Simulation summary

BaCu$_{2}$O$_{2}$ (I4$_{1}$/amd, #141), F atom occupying an O lattice site, at the allowed chemical potentials that minimize its formation energy; r2SCAN with HSE06 band edges; defect formation energy of the +1 charge state for E$_{F}$ at the valence band edge 1.20 eV; defect formation energy of the 0 charge state for E$_{F}$ at the valence band edge 2.91 eV; defect formation energy of the -1 charge state for E$_{F}$ at the valence band edge 4.84 eV
IGZO (P2/m, #10), vacancy–Ga defect pair ($\mathrm{Va_{Zn}}$–$\mathrm{Ga_{Zn}}$), ordered alloy; HSE06 (remark: the host may rearrange around Ga_Zn–v_Zn(+2); a lower state of Ga_Zn–v_Zn(+2) may be missing); transition level ε(-1/+2) measured from the VBM 0.94 eV; transition level ε(-1/+2) measured down from the CBM 2.04 eV
ordered Hg$_{0.75}$Zn$_{0.25}$S (P-43m, #215), Al atom occupying a Zn lattice site, at the allowed chemical potentials that minimize its formation energy; r2SCAN+rVV10 with HSE06 band edges; ΔH$_{f}$ (E$_{F}$ = E$_{VBM}$ + E$_{g}$/2) -0.51 eV
AlSiP$_{3}$ (Pnma, #62), self-trapped electron polaron; r2SCAN (remark: no self-trapped carrier was found); energy gain upon self-trapping 0.00 eV
Zr9Mo4Fe (P63/mmc), neutral Zr vacancy, site 12k at 0.2 0.4 0.06, Zr-rich; r2SCAN (remark: ends as Fe on Zr's site beside a vacancy of Fe); formation energy before geometry optimization 3.79 eV; change in net magnetic moment 1.3 μB
(010) dichromium carbide surface (Pnnm, #58), top layer Cr, then C; r2SCAN; isotropic part of the surface stress tensor (positive for tension) 1.6 N/m
α-MnMoO4-type chromium vanadate (C2/m, #12), neutral vacant Cr site, 4g (0, 0.18, 0), chromium-rich growth; r2SCAN+U; change in net magnetic moment 4 μB
Sc$_{4}$In$_{2}$O$_{9}$ (P-3c1, #165), native In interstitial; r2SCAN with HSE06 band edges (remark: further charges may be stable); transition level ε(+1/+3) measured from the VBM 3.89 eV; transition level ε(+1/+3) measured down from the CBM 1.54 eV
(110) LuCr$_{4}$Al$_{8}$ surface (I4/mmm, #139), top layer 2 Cr, then 2 Al and, on the other side, top layer 2 Al, then 2 Al and LuCr$_{2}$; r2SCAN; avg. surface energy γ$_{s}$ 1.77 J/m^2; isotropic part of the mean tensile surface stress 1.4 N/m
(110) GdAl surface (Pbcm, #57), top layer Gd, then Gd and Gd; r2SCAN; change in distance of the outermost Gd atoms from the slab midplane on relaxation -0.16 Å
(101) YNi$_{4}$Al$_{8}$ surface (I4/mmm, #139), top layer a half layer of Al, then Al and Ni$_{2}$Al$_{2}$; r2SCAN; workfunction 4.30 eV
uranyl chloride (Pnma, #62), vacant Cl site; r2SCAN with HSE06 band edges (remark: further charges may be stable); transition level ε(0/+1) measured from the VBM 2.46 eV; transition level ε(0/+1) measured down from the CBM 0.97 eV
magnesium orthosilicate (Fd-3m, #227), H interstitial; HSE06; transition level ε(-1/+1) measured from the VBM 4.93 eV; transition level ε(-1/+1) measured down from the CBM 2.06 eV
Ba$_{2}$AsSe$_{3}$Br (Pnma, #62), Ge atom occupying an As lattice site; r2SCAN+rVV10 with HSE06 band edges; transition level ε(-1/0) measured from the VBM 1.01 eV; transition level ε(-1/0) measured down from the CBM 1.58 eV
(110) Gd$_{4}$MgRh surface (F-43m, #216), top layer Mg, then Rh, 5 Gd and Gd$_{6}$Mg$_{2}$Rh$_{2}$; r2SCAN; change in distance of the outermost Mg atoms from the slab midplane on relaxation -0.09 Å
baddeleyite (zirconia), vacancy–F defect pair ($\mathrm{Va_{Zr}}$–$\mathrm{F_{O}}$); HSE06 (remark: F_O–v_Zr can rearrange into a lower defect; v_Zr can rearrange into a lower defect); association energy for Fermi energy at mid-gap (positive if bound) 1.60 eV; association energy for Fermi energy at the conduction band edge (positive if bound) 1.47 eV
(001) Pt$_{2}$CuAl surface (P4/mmm, #123), top layer a half layer of CuAl, then 2 Pt; r2SCAN; change in distance of the outermost Cu atoms from the slab midplane on relaxation -0.24 Å; change in distance of the outermost Al atoms from the slab midplane on relaxation -0.31 Å
Sr$_{3}$SbBO$_{3}$ (P6$_{3}$/mmc, #194), Li atom occupying a Sr lattice site, 4f position, fractional coordinates 1/3, 2/3, 0.61; r2SCAN with HSE06 band edges (remark: further charges may be stable); FWHM at 300 K of the luminescence from electron capture by a centre of charge 0 0.38 eV
CrBr$_{2}$Cl (C2/m, #12); HSE06; computed 1L band gap 3.35 eV
(101) dihafnium silicide surface (I4/mcm, #140), top layer Hf, then Si; r2SCAN; E$_{surf}$ 2.32 J/m^2
(101) NbMo$_{7}$ surface (P4/mmm, #123), top layer a half layer of NbMo, then 2 Mo; r2SCAN; isotropic part of the surface stress tensor (positive for tension) 2.4 N/m
InAlTe$_{3}$ (Cc, #9), vacant Te site, on the 4a site, fractional coordinates 0.39, 0.43, 0.65; r2SCAN+rVV10 with HSE06 band edges (remark: further charges may be stable); no. of unpaired e⁻ (charge 0) 0.00; no. of unpaired e⁻ (charge -1) 1
ordered AgGaTe$_{0.5}$S$_{1.5}$ (C2, #5), Si atom occupying a Ga lattice site, at the allowed chemical potentials that minimize its formation energy; r2SCAN with HSE06 band edges; defect formation energy of the +1 charge state for E$_{F}$ at the valence band edge -0.42 eV; defect formation energy of the 0 charge state for E$_{F}$ at the valence band edge 1.48 eV; defect formation energy of the -1 charge state for E$_{F}$ at the valence band edge 3.38 eV
Ge4SeS3 (Pm), (103) surface, ending in GeSeS over Ge, from the bulk band edges; r2SCAN+rVV10; EA 4.14 eV